Computed values

crystal  symmetry  case  measured  theory  remark  result
LiNi6Ga6  Immm  -  -  r2SCAN  -  density 7.67 g/cm³; energy above competing phases 6 meV/atom; cohesive energy 3.98 eV/atom; states at Fermi level 0.44 per eV per atom
Nb3W5  Im-3m  (110) surface  -  r2SCAN  -  adsorption energy of whole H2 in r2SCAN -0.35 eV
Li2CdGeSe4  Pmn21  -  -  r2SCAN+rVV10  -  volume 24.3 Å³/atom
monoclinic Ag4Sr3Ba  Pm, monoclinic  neutral vacant Sr site (Va_{Sr}), Sr-rich conditions  -  r2SCAN  -  defect formation energy 1.77 eV
orthorhombic Co2Sc3Si3(010) slab  Cmcm, orthorhombic  -  -  r2SCAN  on (010), C next to Sc, H to Co and Sc  barrier to splitting adsorbed CH4 in r2SCAN 1.06 eV; barrier to splitting gaseous CH4 in r2SCAN 0.848 eV; energy of CH4's fragments side by side in r2SCAN 0.46 eV; transition-state energy for splitting CH4 in r2SCAN 0.85 eV
rhombohedral SnIn4Se8  R3m, rhombohedral  -  -  r2SCAN+rVV10  -  density 5.75 g/cm³; energy above competing phases 12 meV/atom; cohesive energy 3.35 eV/atom
orthorhombic neodymium orthoferrite  Pnma, orthorhombic  -  optical gap = 2.06 eV (orthorhombic)  HSE06  4f levels left out  calculated least direct gap 3.62 eV
monoclinic WYN3  C2/c, monoclinic  -  -  r2SCAN  -  density 6.88 g/cm³; energy above competing phases 16 meV/atom; cohesive energy 6.49 eV/atom
trigonal Bi2BaO6  P-31m, trigonal  -  -  r2SCAN  -  volume 17.5 Å³/atom
orthorhombic NbCu3Se2S2  Cmm2, orthorhombic  -  -  r2SCAN  -  energy of formation -0.67 eV/atom
tetragonal Lu2Ba3O6  I4/mmm, tetragonal  -  -  the study of doping limits (r2SCAN, against HSE06's band edges)  -  n-type doping limit below the conduction-band bottom 0.18 eV; p-type doping limit above the valence-band top 0.41 eV
monoclinic Cd2Si2AsP3  C2, monoclinic  -  -  DD-r2SCANH with spin-orbit coupling  -  excess of the least direct gap over the band gap by DD-r2SCANH 0.00 eV
Tl2Ba2CaCu2O8  I4/mmm  -  -  r2SCAN, with faces that a learned potential relaxed and DFT didn't  -  formation energy of a 5 nm particle, from slabs that a learned potential relaxed and DFT didn't -1.566 eV per atom
orthorhombic Er4PSe3  Cmmm, orthorhombic  -  -  r2SCAN  -  shear modulus 52 GPa; Young's modulus 130 GPa
hexagonal Al5C3N  P63/mmc, hexagonal  Ru interstitial (Ru_{i})  -  the study of a defect (r2SCAN, against HSE06's band edges, with one trapped carrier's self-interaction removed)  -  defect's formation energy in mid-gap, under the growth that favours it 4.57 eV; mid-gap cost of interstitial Ru from its element 3.04 eV
rhombohedral TiHfC2  R-3m, rhombohedral  -  -  r2SCAN  -  bulk modulus 250 GPa
monoclinic TaLi5O5  C2/m, monoclinic  -  -  the study of doping limits (r2SCAN, against HSE06's band edges)  -  n-type doping limit below the conduction-band bottom 0.31 eV
orthorhombic MoHfO4  Cmmm, orthorhombic  -  -  r2SCAN  the magnetic order is undecided  largest atomic moment 1.16 μB; magnetisation 0.32 T; lead of parallel spins over the best other order 2 meV per magnetic atom
rhombohedral FeMnBiSrO6(11-20) slab  R3, rhombohedral  -  -  HSE06, as a correction to r2SCAN+U+rVV10  a learned potential puts a cut that couldn't be used 0.21 J/m² lower  ionisation energy by HSE06 7.01 eV; electron affinity by HSE06 at the most stable face 4.51 eV
Y12Al3O5  Ia-3d  -  -  r2SCAN  -  volume 22.7 Å³/atom
MgTiAu2  Fm-3m  (110) surface  -  RPBE  -  adsorption energy of C by RPBE 2.27 eV
orthorhombic BiY3O7  Cmcm, orthorhombic  -  -  HSE06  -  calculated least direct gap 3.12 eV
orthorhombic Pd5Mg2Sb(201) slab  Pbam, orthorhombic  -  -  r2SCAN  on (201), next to Pd  energy of H2's fragments side by side in r2SCAN -1.04 eV
BaAg2GeS4  I-42m  -  -  an optimally tuned hybrid (PBE-based)  -  tuned share of exact exchange at short range 28.3 %; spread of the Wannier function that it's tuned on 2.41 Å²